DFT results

Compound & Space group & Theory & Lattice thermal conductivity along a at 300 K by the Boltzmann equation in HSE06 [W/(m K)] & Lattice thermal conductivity along b at 300 K by the Boltzmann equation in HSE06 [W/(m K)] & Lattice thermal conductivity along c at 300 K by the Boltzmann equation in HSE06 [W/(m K)] & Free path beyond which half of the heat is carried at 300 K by the Boltzmann equation in HSE06 [nm] & Mean lattice thermal conductivity with one isotope of each element at 300 K by the Boltzmann equation in HSE06 [W/(m K)] & Share of the heat-carrying phonons' scattering that is by four-phonon collisions at 300 K by the Boltzmann equation in HSE06 [%] \\
\hline
CaTe₃O₈ & C2/c & hybrid DFT (HSE06) & 3.56 & 2.62 & 5.54 & 31.4 & 4.11 & 4.2 \\
CaSc₂O₄ & Pnma & hybrid DFT (HSE06) & 4.74 & 10.93 & 4.61 & 19.0 & 6.79 & 9.4 \\
BaSm2O4 & Pnma & hybrid DFT (HSE06) & 2.57 & 5.75 & 2.28 & 20.7 & 3.56 & 9.0 \\
Hf(CN₂)₂ & Pbcn & hybrid DFT (HSE06) & 2.95 & 1.80 & 1.94 & 18.7 & 2.24 & 30.4 \\